Computed values

When a Cu_i[0] center in BaThBr6 (barium thorium bromide) (#51) (periodic cell with 32 atoms) is calculated with rVV10, the max. displacement of host atoms is 0.257 Å. When a two-dimensional (2D) nanosheet of Hg3AsSe3SI (#186) (1 monolayer) is calculated with HSE06@PBE, the calculated band gap is 2.7 eV.